Calculated properties

With r2SCAN+U, we obtain for hexagonal Li2Fe3SbO8 (P63mc) a largest site-resolved magnetic moment of 3.95 Bohr magnetons, a spontaneous magnetization of 0.00 T and a lowest energy among non-FM spin configurations, referenced to FM of -22 meV per magnetic atom.

With DFT-r2SCAN, we obtain for hexagonal NbVSi (P-62m) a largest site-resolved magnetic moment of 1.24 Bohr magnetons, a spontaneous magnetization of 0.33 T, an unsigned degree of spin polarisation at EF of 19 % and a lowest energy among non-FM spin configurations, referenced to FM of 128 meV per magnetic atom.